Simulation summary

Calculations on tetragonal GaGe2Sb (space group I-42d) (at a pressure of 6 GPa) with DFT (r2SCAN) yield a calculated bandgap of 0.38 eV.
With DFT-PBEsol, we obtain for tetragonal BaRu2GeAs (space group I4mm) a N(E) within ~0.2 eV of EF of 0.441 states/eV per atom, an isotropic shear modulus μ (Hill approximation) of 51.85 GPa, a Young's modulus (Voigt–Reuss–Hill average) of 127.4 GPa, a second-order elastic constant C11 of 178.6 GPa, a second-order elastic constant C12 of 77.15 GPa and a second-order elastic constant C13 of 49.00 GPa.
Calculations on tetragonal Ta2W (space group P4/nmm) with DFT (r2SCAN) (remark: without LO-TO splitting) yield a maximum zone-center phonon frequency (no LO-TO splitting) of 196 1/cm.
With HISS, we obtain for C40 VSi2 (space group P6222) a N(E) within ~0.2 eV of EF of 0.330 states/eV per atom.
Calculations on Zn2SeTe (space group P3m1) with optB88-vdW yield a conduction-band effective mass of 0.08 m₀.
With DFT-PBEsol, we obtain for orthorhombic Cu2SO (space group Fmmm) (remark: doubtful: the cell and its end members may not have kept one structure) a ΔH_mix relative to CuO (P42/mmc) and CuS (P42/mmc) of 93.20 meV per atom.
With hybrid DFT (HSE06), we obtain for monoclinic Cs3KAu2AsP (space group Pm) a formation energy of -0.50 eV/atom.
Calculations on tetragonal CuPt4 (space group I4/m) (biaxial ε∥ = -0.8%, (001) plane) with DFT-PBEsol yield a volume per atom of 14.3 Å³/atom.
Calculations on chalcopyrite AgInS2 (space group I-42d) (sheared by +4.5% between the [100] and [001] axes) with hybrid DFT (HSE06) yield a mean nearest-neighbour (NN) spacing of 2.497 Å, a minimum first-shell distance around Ag of 2.570 Å and a longest Ag bond length in the first coordination shell of 2.596 Å.
Calculations on tetragonal Ni2CuSn (space group I-4m2) with BEEF-vdW yield a resistivity–mean free path product in the basal plane of 7.917 10⁻¹⁶ Ω m² and a ρλ along the c-axis of 7.366 10⁻¹⁶ Ω m².
Calculations on rhombohedral Ba2SSe (space group R-3m) with hybrid DFT (HSE06) yield a calculated minimum vertical band gap of 3.146 eV.
Calculations on tetragonal HfTi4MoN6 (space group P4/mmm) with mBEEF yield a calculated bandgap of 0.00 eV.
With DFT-PBEsol, we obtain for monoclinic Fr6H2BrCl3 (space group Cm) (biaxial ε∥ = +1.5%, (100) plane) a strain energy of 0.799 meV per atom and a ⟨σ∥⟩ (tension positive) of 0.208 GPa.
With r2SCAN+SOC, we obtain for rhombohedral Ca2AuZn3 (space group R-3m) a volume per atom of 19.7 Å³/atom.
With DFT (r2SCAN), we obtain for tetragonal LaPd5Al2 (space group I4/mmm) a crystallographic density Dx of 9.113 g/cm³, a mean nearest-neighbour (NN) spacing of 2.661 Å, a length of lattice vector a of 4.188 Å, a cell length c of 15.07 Å and a mean radius of the first coordination shell around the palladium site of 2.914 Å.
With optB88-vdW, we obtain for cubic MgYCuZn (space group F-43m) (remark: doubtful: it includes the strain energy of another functional's geometry) a formation energy of -0.34 eV/atom.